Within CHGNet 0.3.0 (machine-learned potential), Cd2AsCl (P3m1) (-2.4% biaxial strain in the (0001) plane) is found to have a volume of 31 Å³/atom. Within LDA+U, CrMoO6 (Pm) (remark: doubtful) is found to have a hole mass (harmonic mean over directions) of 1.555 m_e.